According to r2SCAN meta-GGA, vacancy-assisted Y migration in Mo₃Si [Pm3̄n] (replacing molybdenum, with a molybdenum-site vacancy as its partner) has an yttrium Bader net charge in the minimum-energy state of 1.48 e, a μ(Y) in the lowest-energy state of 0 μB, a ΔV_rel (ground state) of 2.0 Å^3, a shortest Y–Si interatomic distance in the most stable configuration of 2.69 Å and a shortest Y–Mo interatomic distance in the most stable configuration of 2.91 Å. At the r2SCAN meta-GGA level, Y interstitial in a-MoN (inserted into the largest voids, then relaxed, average over sites) (remark: a learned potential made the glass) shows a Bader charge of Y at the saddle point of the lowest-barrier hop of 1.91 e, a Bader volume of Y at the saddle point of the lowest-barrier hop of 12.8 Å^3, a m_Y at the transition state (TS) of the lowest-barrier hop of 0 μB and an Y nearest-neighbor distance in the transition state of the easiest hop of 2.19 Å. At the r2SCAN meta-GGA level, Y on Mo's site in amorphous Mo2C (mean over sites) (remark: a learned potential made the glass) shows a net Bader charge of Y of 1.41 e, a volume of the Bader basin of Y of 12.7 Å^3, a m_Y of 0 μB and a first-neighbour distance of the Y atom of 2.38 Å. According to r2SCAN meta-GGA, vacancy-assisted Y migration in IrSi [Pnma] (at an Ir lattice site with a paired Ir vacancy, cell axes ordered b < a < c) (remark: in the lowest pair an atom of Si has filled the Ir vacancy and left its own site empty) has an yttrium Bader net charge in the minimum-energy state of 1.72 e, a μ(Y) in the lowest-energy state of 0 μB, a ΔV_rel (ground state) of 7.2 Å^3, a shortest Y–Ir interatomic distance in the most stable configuration of 2.72 Å and a shortest Y–Si interatomic distance in the most stable configuration of 2.78 Å. At the r2SCAN+rVV10 level, Y adatom on a free-standing 1T-PtS₂ monolayer with a nearest-neighbour S divacancy across the layer, one vacancy in the top and one in the bottom face (relaxed adsorption geometry) shows a net Bader charge of Y of 1.92 e, a Hirshfeld spin moment of Y of 0.01 μB, a net spin moment of 1 μB, a distance of closest approach between Y and S atoms of 2.59 Å and a distance of closest approach between Y and Pt atoms of 2.62 Å. At the r2SCAN meta-GGA level, vacancy-assisted Y migration in AlIr [Pm3̄m] (replacing iridium, with an iridium-site vacancy as its partner) shows an yttrium Bader net charge in the minimum-energy state of 1.41 e, a μ(Y) in the lowest-energy state of 0 μB, a ΔV_rel (ground state) of 8.5 Å^3, a shortest Y–Al interatomic distance in the most stable configuration of 2.72 Å and a shortest Y–Ir interatomic distance in the most stable configuration of 2.85 Å. At the r2SCAN meta-GGA level, the Y–vacancy complex (Y_{Sn}–V_{Sn}) in romarchite (SnO) (charge -1, atom: Y with 5 O at 2.18 to 2.28 Å, part of the defect) shows an Y Bader charge q (ground state) of 2.17 e. At the r2SCAN meta-GGA level, vacancy-assisted Y migration in Nb₄N₃ [I4/mmm] (replacing niobium, with a niobium-site vacancy as its partner) shows a net Bader charge of the Y atom in the transition state of 1.73 e, a magnetic moment of Y at the transition state of 0 μB, a transition-state relaxation volume of 9.4 Å^3 and a shortest Y-N interatomic distance at the saddle point of 2.07 Å.